{"compound": "clean Si(100)-p(2×2) with buckled dimers", "system": "one impact of a neutral 12 eV He atom, incident along the normal, aimed at a point 0.1 Å from the middle of the widest gap between the top atoms, on a line that passes 2.00 Å from Si 1.4 Å below the top and 0.10 Å from Si 2.7 Å below the top, slab at 0 K, depths below the host's highest atom, negative above it", "method": "r2SCAN molecular dynamics", "remark": "one trajectory, not a mean", "depth of the projectile at t = 0.5 fs [Å]": -0.82, "depth of the projectile at t = 3.3 fs [Å]": -0.17, "depth of the projectile at t = 6 fs [Å]": 0.48, "depth of the projectile at t = 9 fs [Å]": 1.12, "depth of the projectile at t = 13.5 fs [Å]": 1.70, "depth of the projectile at t = 14.9 fs [Å]": 1.67}
{"compound": "hydrogen-terminated germanium (110) with one Ge-H bond per top-layer atom", "system": "etch step (*Ge)(*GeH)2GeH + HF(g) + NH3(g) → (*Ge)(*GeH)2GeF + H2(g) + NH3(g) (HF replacing H, with NH3 as the proton's relay), cell area 1.36 nm²", "method": "transition-state theory on HSE06-D3(BJ)//r2SCAN+rVV10 with a CCSD(T) cluster correction", "remark": "r2SCAN+rVV10 missed its lab check on barriers", "log base 10 of the per-second reaction rate constant of the adsorbed species at 25 °C": -17.4, "log base 10 of the per-second reaction rate constant of the adsorbed species at 250 °C": -5.0, "log base 10 of the per-second reaction rate constant of the adsorbed species at 600 °C": 1.6}
{"compound": "gas-phase reaction WCl5(NMe2) → WCl4(NMe2) + Cl", "method": "a collision-limit estimate on PBE0-D3(BJ)", "remark": "not checked against measurements", "upper limit of log10 k∞ (k∞ in s⁻¹) at 200 °C": -7.1, "upper limit of log10 k∞ (k∞ in s⁻¹) at 300 °C": -2.8, "upper limit of log10 k∞ (k∞ in s⁻¹) at 400 °C": 0.1}
{"compound": "amorphous SiO2 with 4.1 OH/nm²", "system": "band of the O-H stretch of hydrogen-bonded OH bonded to Si (the higher in wavenumber of 2 such; one mode per cell) at the reacting site before the step O-H* + Hf(NEtMe)4 → O-Hf(NEtMe)3* + HNEtMe, 1.5 nm² surface cell", "method": "rev-vdW-DF2", "remark": "not checked against measurements; one small patch, and a learned potential made the glass", "integrated IR absorption intensity per cell, polarised along the surface normal [km/mol]": 11}
{"compound": "amorphous oxide with a metal composition of In:Ga:Zn = 3:1:2", "system": "In atom (bonded to 6 O; 3.66 Å from the defect) at an O vacancy holding one H (charge +1; as H on metal; the missing O was bonded to 1 In, 1 Ga and 2 Zn; nearest metals Zn at 2.0 Å, Zn at 2.0 Å, In at 2.5 Å, Ga at 2.9 Å and Ga at 3.2 Å)", "method": "DFT (r2SCAN)", "remark": "not checked against measurements; a learned potential made the glass; without the cell's charged background, about 0.2 eV higher per unit of positive charge; with the core hole its sign may differ", "initial-state ΔBE(In 1s) vs. the In mean in the defect-free film [eV]": 0.05, "initial-state In 1s core-level shift (CLS) from the same atom's binding energy in the pristine structure [eV]": 0.04}
{"compound": "ZrB2", "space_group": "P6/mmm", "system": "migration of the Al interstitial", "method": "RPBE on r2SCAN geometries", "remark": "not checked against measurements; a lower path may be missing", "migration barrier in all three dimensions [eV]": 4.17, "migration barrier for purely interstitial diffusion, without occupying a host lattice site [eV]": 0.53}
{"compound": "rocksalt-structured AlN with substitutional Si (12.5% of cation sites) and charge-compensating cation vacancies (4.17% of cation sites)", "system": "fully relaxed, single Al40Si6N48 SQS", "method": "HSE06 on r2SCAN+rVV10 geometries", "remark": "this method missed its lab check", "calculated VBM–CBM gap (counting any defect levels) [eV]": 5.39}
{"compound": "CaZn2Al2", "space_group": "I4/mmm", "method": "DFT (r2SCAN)", "remark": "not checked against measurements", "ħ²ω_p² (Drude, E ∥ a) [eV²]": 43.0, "ħ²ω_p² (Drude, E ∥ c) [eV²]": 35.6}
{"compound": "bimolecular surface reaction of Al(CH3)3 and RuF5 adsorbates to Al(CH3)3F and RuF4 adsorbates on the (0001) face of ruthenium", "method": "r2SCAN+rVV10//rev-vdW-DF2", "remark": "this method puts whole depositions too far uphill; a bond is so stretched that an adsorbate may be little more than its pieces; a pose with a barely broken bond is lower", "energy of reaction with all species adsorbed separately [eV]": -1.79}
{"compound": "a-InGaZnO4 at a low density of 5.24 g/cm³", "system": "O atom (bonded to 2 Ga and 1 Zn; 2.88 Å from the defect) at interstitial H (charge -1; as H on metal; nearest metals Ga at 1.6 Å, Zn at 2.4 Å, Zn at 2.4 Å, Zn at 2.8 Å and In at 3.0 Å)", "method": "DFT (r2SCAN)", "remark": "not checked against measurements; a learned potential made the glass; usually not the lowest form at this charge; without the cell's charged background, about 0.2 eV higher per unit of positive charge; with the core hole its sign may differ", "initial-state ΔBE(O 1s) vs. the O mean in the defect-free film [eV]": 0.23, "initial-state O 1s core-level shift (CLS) from the same atom's binding energy in the pristine structure [eV]": -0.08}
{"compound": "ferroelectric orthorhombic HfO2", "system": "v_O-Ti_Hf complex, ground-state structure at each charge state q", "method": "hybrid DFT (HSE06)", "remark": "the supercell may bias an open shell's anisotropy; not checked against measurements", "algebraically smallest eigenvalue of Pij, the elastic dipole tensor, in the +1 charge state with EF at the valence-band edge (positive if the crystal expands) [eV]": -9.7, "intermediate principal value of the elastic dipole tensor (positive = expansive) for charge state +1, Fermi level at the VBM [eV]": -3.6, "largest principal elastic dipole component, q = +1, Fermi level referenced to and set at the VBM (positive sign for lattice dilation) [eV]": 2.6}
{"compound": "Re(0001) whose terrace holds 1.0 Cl atoms per nm²", "system": "etch step *ReCl4 + *Cl → ReCl5(g) (the Re is an adatom, and takes Cl from the terrace), 1.05 nm² supercell", "method": "r2SCAN+rVV10", "remark": "the open-shell product is less sure", "zero-point contribution to ΔE_rxn to the separated products [eV]": -0.01}